DFT results

r2SCAN with HSE06 band edges run on thortveitite-type scandium disilicate, Mg at the Sc position (remark: further charges may be stable) finished: luminescence band width at 300 K for capture of an electron by the defect with charge 0 = 0.80 eV
r2SCAN with HSE06 band edges run on CuBeGaSe3 (Cm), Si on Ga's site (remark: further charges may be stable) finished: FWHM at 300 K of the luminescence from hole capture by a centre of charge -1 = 0.45 eV
r2SCAN with HSE06 band edges run on BaZn2O3 (Immm), Zn on the Ba site (remark: further charges may be stable) finished: FWHM at 300 K of the luminescence from hole capture by a centre of charge -2 = 0.66 eV
r2SCAN with HSE06 band edges run on SrCa3Hf4O12 (Pm), Al on Hf's site, site 2c at 0.99 0.25 0.46 (remark: further charges may be stable) finished: luminescence band width at 300 K for capture of an electron by the defect with charge 0 = 0.71 eV
r2SCAN with HSE06 band edges run on Ca2Al2Hf2O9 (Pbcn), Ca vacancy finished: luminescence band width at 300 K for capture of an electron by the defect with charge -1 = 0.74 eV
r2SCAN with HSE06 band edges run on Sc2WO6 (P42/mnm), Sc on W's site (remark: further charges may be stable) finished: luminescence band width at 300 K for capture of an electron by the defect with charge -2 = 0.64 eV
r2SCAN with HSE06 band edges run on brannerite-type magnesium metavanadate, F at the O position, 4i Wyckoff site with reduced coordinates (0.35, 0, 0.89) finished: FWHM at 300 K of the luminescence from hole capture by a centre of charge 0 = 0.52 eV
r2SCAN with HSE06 band edges run on α-Si3N4 (P31c), Zn on Si's site, site 6c at 0.09 0.83 0.29 (remark: further charges may be stable) finished: luminescence band width at 300 K for capture of an electron by the defect with charge -1 = 0.65 eV